cadmoselite (CdSe), (11-20) in-plane biaxial strain of +1.6%, no out-of-plane cell relaxation
functional: bond-order (force field)
lowest optical phonon at the zone centre (negative if imaginary): 56.87 cm⁻¹